MnTiF6 (Fm-3m) was studied in WC, where its hole mass (harmonic mean over directions) equals 1.477 m_e, its largest spin moment on one atom equals 4.422 μB, its magnetocrystalline anisotropy (positive for an easy axis) equals 0.000 meV/atom, its magnetocrystalline anisotropy per volume (positive for an easy axis) equals 0.000 MJ/m³ and its orbital moment of the most magnetic element equals 0.003 μB.

Pb2TaNbO7 (#38) was studied in DFT (PBEsol), where its hole mass (harmonic mean over directions) equals 2.641 m_e.

C10H4F2O2S (#62) (1.5 GPa) was studied in rVV10, where its hole mass (harmonic mean over directions) equals 5.802 m_e.

Within r2SCAN meta-GGA, Ba2GeSe4 (#11) is found to have a hole mass (harmonic mean over directions) of 0.482 m_e.

Zn3CdGa2N2O4 (P1) (+1.5% uniaxial strain along [100], other dimensions held) was studied in DFT (PBEsol), where its hole mass (harmonic mean over directions) equals 0.381 m_e, its energy relative to the unstrained cell equals 2.029 meV/atom and its uniaxial stress, positive in tension equals 3.762 GPa.

Within mBJ, SrNb2O6 (#162) (-1.6% isotropic strain within the (0001) plane) (remark: doubtful) is found to have a hole mass (harmonic mean over directions) of 4.913 m_e.

C6H6O7 (#19) was studied in DFT-LDA, where its hole mass (harmonic mean over directions) equals 6.914 m_e.

InGeO3 (#162) was studied in mTASK, where its hole mass (harmonic mean over directions) equals 0.828 m_e.

Within r2SCAN+rVV10, CaPbTl2Se2Br2 (#160) (+3.6% [0001]/[11-20] shear strain) is found to have a hole mass (harmonic mean over directions) of 0.396 m_e, an energy relative to the unstrained cell of 1.762 meV/atom and a shear stress of 0.487 GPa.

LaBi3Mo4N12 (C2) was studied in vdW-DF3-opt2, where its hole mass (harmonic mean over directions) equals 1.040 m_e.

BaSrRhH5 (#44) was studied in r2SCAN meta-GGA (remark: doubtful), where its hole mass (harmonic mean over directions) equals 1.814 m_e.

CsCl-type CsBr ((110) biaxial strain, ε∥ = -2.4%, ε⊥ = 0) was studied in HSE06 hybrid DFT (remark: doubtful), where its hole mass (harmonic mean over directions) equals 1.196 m_e.